1. ZrPtS2Se2, 2D sheet, uniaxial strain εyy = +3%, y in-plane and ⊥ shortest lattice vector: TPSS (remark: doubtful) electron affinity 4.83 eV
2. CaH2O2, 2D sheet: PBEsol+U electron affinity 1.12 eV